Calculated properties

VP2O7 in No. 4 by r2SCAN+U → overpotential of oxygen evolution 1.00 V, free energy of the step from OH to O 1.11 eV, free energy of adsorbed OH 0.65 eV, distance from 1.6 eV of the free energy of the step from OH to O 0.49 eV
Mn3O4 in No. 141 by r2SCAN+U → overpotential of oxygen evolution 0.68 V, free energy of the step from OH to O 1.91 eV, free energy of adsorbed OH 1.30 eV, distance from 1.6 eV of the free energy of the step from OH to O 0.31 eV
Mn2WO6 in P42/mnm by r2SCAN+U → overpotential of oxygen evolution 0.97 V, free energy of the step from OH to O 2.20 eV, free energy of adsorbed OH 1.37 eV
Fe2RhBO6 in P212121 by r2SCAN+U → overpotential of oxygen evolution 0.29 V, free energy of the step from OH to O 1.52 eV, free energy of adsorbed OH 0.45 eV